First-principles data

When Hf substituting for La in LaLuO3 [Pnma] (1 in 8) is calculated with OFR2 (remark: doubtful: it includes the strain energy of another functional's geometry), the substitution energy E<sub>sub</sub> is 2.99 eV.